First-principles data

We ran PBEsol on tetragonal Ga2CuTi2Zr (space group I4/mmm) and found that its K0 is 128 GPa.
When Rb2Mg2PBi (space group P4mm) is calculated with PBEsol, the K0 is 23 GPa.
Experimentally, FeSe2 (marcasite type (ferroselite), Pnnm) has a bulk modulus of 114.1 GPa (single crystal, 298 K, third-order Birch-Murnaghan fit, pressure derivative fixed at 4.6, X-ray diffraction under pressure). We ran PBEsol on marcasite-type FeSe2 (space group Pnnm) (at 2 GPa) and found that its K0 is 149 GPa.
We ran SevenNet-l3i5 (machine-learned potential) on Li2Mg2InGaO6 (space group C2) and found that its K0 is 133 GPa.
When tetragonal Zn2Pt2Ba (space group I4/mmm) is calculated with HSE06, the K0 is 84 GPa.
We ran PBEsol on cubic AuZrCaLi (space group F-43m) and found that its K0 is 69 GPa.
We ran PBEsol on rhombohedral Ni3Ba (space group R-3m) and found that its K0 is 81 GPa.
When SrV2O6 (space group C2/m) is calculated with PBEsol, the K0 is 27 GPa.
When tetragonal Ni3Sc2Ca (space group P4/mmm) is calculated with HSE06, the K0 is 76 GPa.
When tetragonal In3P2As (space group I-4m2) is calculated with GFN1-xTB (tight binding), the K0 is 62 GPa.
We ran HSE12 on tetragonal ZnPd3Ag2 (space group P4/mmm) (remark: doubtful: it relaxed to a cell whose proportions differ from the given one's by over 8%) and found that its K0 is 127 GPa.
When hexagonal NaCsTe (space group P-6m2) is calculated with PBEsol, the K0 is 15 GPa.
We ran PBEsol on Sc3Ru3Ge2Si (space group P-62m) and found that its K0 is 165 GPa.
When monoclinic Mo2WTa (space group C2/m) is calculated with EAM (force field), the K0 is 263 GPa.
We ran PBEsol on tetragonal Ga2IrRuSr (space group I-4m2) and found that its K0 is 96 GPa.
We ran PBEsol on monoclinic AgScSe2 (space group P2/m) and found that its K0 is 59 GPa.
When orthorhombic Pb4CaS5 (space group Immm) is calculated with PET-OMAD-S (machine-learned potential), the K0 is 55 GPa.
We ran PET-MAD-S 1.6 (machine-learned potential) on rhombohedral AuNaH2 (space group R-3m) and found that its K0 is 25 GPa.
We ran PBEsol on tetragonal Ag3CaGe (space group P4mm) and found that its K0 is 70 GPa.
When monoclinic VZnAgS2O2 (space group C2) is calculated with PBEsol (remark: doubtful), the K0 is 16 GPa.
When cubic HgBaCsSb (space group F-43m) is calculated with vdW-DF3-opt2, the K0 is 23 GPa.
When tetragonal AlGa2PSb2 (space group I-4m2) is calculated with PBEsol, the K0 is 71 GPa.
When orthorhombic NiRuW2 (space group Pmm2) is calculated with PBEsol, the K0 is 306 GPa.
When orthorhombic WVN2 (space group Pmm2) is calculated with PET-OMAD-S (machine-learned potential), the K0 is 339 GPa.